vdW-DF2 gives HCOOH(ads) on TiN(111) with oxygen termination (1 ML, next nitrogen sites) and an H:O ratio of 1:3 in the terminating layer, H being bound to O (coverage 1.08 per nm², intact) (remark: not checked against measurements; an idealized termination) an energy of adsorption, negative when adsorption is favorable of -0.77 eV. rev-vdW-DF2 with HSE06 band edges gives Zr on Ge's site in α-GeSe (space group Pnma) (with the pure elements as reservoirs) (remark: not checked against measurements) a defect formation energy at mid-gap of -1.20 eV and a stable charge state q at midgap EF of 2 e. RPA+rSE@PBEsol//r²SCAN+rVV10 predicts that PH3 adsorbed on bare Si(100), with buckled dimers (p(2×2)) (coverage 0.85 per nm², intact) (remark: not checked against measurements) has an energy of adsorption, negative when adsorption is favorable of -1.13 eV. GGA-PBEsol predicts that the (3 -1 1) surface of Rh (space group Fm-3m) (unreconstructed, vicinal to (100)) (remark: not checked against measurements) has a work function of 4.91 eV. rev-vdW-DF2 gives gaseous C5H10Si (SMILES C#C[Si](C)(C)C) (from the crystal with space group P21, 6 formula units per primitive cell) an electric dipole moment of 0.46 D, a lowest harmonic frequency of 114 cm⁻¹ and a mean r(Si–C) of 1.868 angstrom. HSE06 ΔSCF on r²SCAN geometries predicts that an O atom (of a hydroxyl; neighbours Ga at 1.85 Å (which has 4 O), Zn at 1.99 Å (4 O); H at 0.975 Å; 0.98 Å from the defect) at an O vacancy holding two H (charge +2; as one H on metal and a hydroxyl; the missing O was bonded to 1 In, 1 Ga and 2 Zn; nearest metals Ga at 1.8 Å, In at 2.1 Å, Zn at 2.4 Å, Zn at 2.5 Å and In at 3.5 Å) in amorphous InGaZnO4 (cooled at 270 K/ps) (remark: a learned potential made the glass; without the cell's charged background, about 0.2 eV higher per unit of positive charge) has a ΔEB(O 1s) with respect to the pristine-film O average of 2.04 eV. ωB97X-D3(BJ) predicts that gaseous TiF2Cl (name: chlorodifluorotitanium) has a zero point energy (ZPE) of 0.145 eV. r²SCAN-D4//ωB97X-D3(BJ) predicts that the gas-phase dissociative electron attachment e⁻ + ZrCpMe2 → ZrMe2 + Cp⁻ (remark: not checked against measurements; a ground state's spin is unsure) has a 0 K thermochemical threshold energy of 2.61 eV. rev-vdW-DF2 predicts that an ordered monolayer of the thiol C6H5F9S (R-SH → RS* + H*, R = 1H,1H,2H,2H-perfluorohexyl, H* on a surface anion) on clean α-Al2O3(0001) surface (2.04 molecules per nm², 2 per cell) (remark: this kind of calculation missed its lab check; such changes were mostly too negative) has a work function change upon coating (vacuum level shift, no band bending) of 0.18 eV. HISS predicts that the S_O defect in α-quartz silicon(IV) oxide (net spin 0 μB at charge +2 and 1 μB at charge +1) (remark: it has rearranged away from the named sites; the same atoms are lower as another defect; a lower electronic state was found; such values missed their lab check) has a vertical transition energy for radiative electron capture, initial charge state +2 of 4.33 eV and a vertical photoionisation energy for hole release from charge state +2 of 4.65 eV. r²SCAN+rVV10 predicts that the reaction O-H* + AlMe2(OiPr) → O-AlMe(OiPr)* + CH4 (first ligand exchange) on OH-terminated amorphous HfO2 (6.7 OH/nm²) (1.19 nm² cell) (remark: one patch of a glass that a learned potential made) has a transition-state interatomic distance of the H–C bond made in the reaction of 1.31 angstrom, a transition-state interatomic distance of the Al–O bond made in the reaction of 1.80 angstrom, a TS bond length of the O–H bond that is cleaved of 1.35 angstrom, a TS bond length of the Al–C bond that is cleaved of 2.13 angstrom and a lower bound on the imaginary mode frequency at the first-order saddle point of 965 cm⁻¹. PBE0-D3(BJ) predicts that the gas-phase reaction SiF3(NHiPr) → SiF3(NH2) + propene (remark: not checked against measurements) has a ΔH_rxn at 298 K of 77.7 kJ mol⁻¹ and a reaction entropy at 298 K and 1 bar of 176 J/(mol K). GGA-PBEsol gives Ba-substituted perovskite SrHfO3 (6 Ba on Sr sites per 8 formula units) (one quasi-random cell, stress-free, space group P2/m, pseudocubic axes a ≤ b ≤ c) (remark: not checked against measurements; its symmetry isn't settled) a unit-cell edge length a of 4.128 angstrom, a cell parameter along the b axis of 4.129 angstrom, a unit cell parameter c of 4.159 angstrom, a V/Z of 70.88 Å3 and an average inter-octahedral bond angle at the shared anions of 169.7 deg. r²SCAN on r²SCAN+rVV10 geometries gives a Ga atom (bonded to 3 C) of gaseous tris(tert-butyl)gallium (Ga(tBu)3) (isolated molecule) a ground-state q_Bader(Ga) of 1.16 e and a final-state Bader charge of Ga, including the core-hole charge of 1.36 e. HISS predicts that the Ag_Ga defect in β-gallium sesquioxide (space group C2/m) (on the Ga site with 6 O neighbours at a mean 2.00 Å, net spin 1 μB at charge -1 and 0 μB at charge -2) (remark: such values missed their lab check) has a vertical excitation energy from the defect level to the CBM, initial charge state -2 of 2.77 eV. PBEsol + Landauer transport predicts that the Σ11 (113) twin boundary in B20 CoSi (remark: the same calculation in r2SCAN missed its lab check on pure metals' clean boundaries; sensitive to the cell, as the crystal has few channels; its magnetic state is unsure) has a spin-up specific resistance of 67.1 fΩ m² and a RA_↓ of 67.1 fΩ m². PBE0-D3(BJ) predicts that gaseous Mo(tBu)F5 has an interatomic distance between the central molybdenum atom and the carbon atom of the ligand of 2.198 angstrom, a smallest Mo-F interatomic distance, central atom to ligand of 1.834 angstrom, a d_max(Mo-F), center to ligand of 1.857 angstrom, an IAO net atomic charge on the central molybdenum atom of 2.13 e and a q_Bader(Mo), central atom of 2.88 e. HSE06 hybrid DFT predicts that the Se_N defect in hexagonal gallium mononitride (in its lowest form at each charge) (remark: not checked against measurements) has a trace of the relaxation volume tensor for q = +1, EF at the VBM of 16.5 Å3, a relaxation volume for q = +1, EF at the CBM of 22.6 Å3, a strain derivative of the defect formation energy, dE_f/dε, for biaxial tension in the (001) plane, q = +1, EF at the VBM of -329 meV/% and a strain derivative of the defect formation energy under uniaxial tension along [100], charge state +1, Fermi level at the VBM of -112 meV/%. rev-vdW-DF2 gives a single Sn-for-Mo substitution 5.0 Å under the terminating Si plane of tetragonal MoSi2(112) a h_Sn above the clean-surface top atomic plane of -4.86 angstrom, a shift of Sn from its lattice site of 0.18 angstrom, a distance between Sn and the closest Si atom of 2.73 angstrom, a distance between Sn and the closest Mo atom of 3.09 angstrom, an AIM atomic charge q_Sn of 0.29 e and a maximum atomic displacement d_max in the host of 0.46 angstrom. HSE06 ΔSCF predicts that an O atom (bonded to 3 Hf at 2.09 to 2.12 Å; 3.2 Å from the defect's centre; 2.4 Å into the amorphous HfO2 from the interface) at a Si dangling bond (backed by three Si) with added Cl (charge 0; 0.3 Å into the amorphous HfO2 from the interface) in a stack of HfO2/Si(001) (remark: atoms' shifts narrowly missed their lab check; one small model of the interface) has a change in the same atom's O 1s binding energy on introducing the defect of -0.08 eV. transition-state theory on r²SCAN+rVV10 gives MoOCl4 adsorbed on pristine C54-TiSi2(001) (1.57 nm² cell, gas at 10 Pa) (remark: not checked against measurements; a lower, reacted state exists; the slab has a lower form) a lg θeq for molecular adsorption at 250 °C, with no reactions considered of 0.0. PBEsol ΔSCF on r²SCAN+rVV10 geometries gives an O atom (bonded to Mo) of intact adsorbed MoO2Cl2 on clean m-ZrO2(-111) (coverage 0.75 per nm²) (remark: its lab check passed, but had no case like this; at best metastable, as a reacted form is lower) an EB(O 1s) (adsorbate-free surface E_vac = 0, calibrated to one experimental line) of 535.97 eV and an O 1s chemical shift referenced to the substrate's own O 1s line of 0.63 eV. r2SCAN meta-GGA gives the P_i defect in zinc-blende gallium monophosphide (space group F-43m) (charge +1, Cs symmetry) (remark: further local modes may be missing) a ⟨d(P–P)⟩ over 2 P neighbors of the defect P (64-site cell, single k-point) of 2.193 angstrom and a net spin magnetic moment of 0 μB. r2SCAN meta-GGA gives an In atom (bonded to 5 O; 3.60 Å from the defect) at interstitial H (charge -1; as a hydroxyl; nearest metals In at 2.7 Å, In at 2.8 Å, In at 2.9 Å, In at 3.0 Å and In at 3.1 Å) in In2O3 in the amorphous state (remark: such values missed their lab check, which had only other elements; a learned potential made the glass; it may ionize in a larger cell; metals trap two of the electrons, and in HSE06 such forms are almost never as stable as charge +1) a ¹¹⁵In quadrupole coupling C_Q (eQV_zz/h) of -197 MHz and an EFG asymmetry parameter η of 0.77.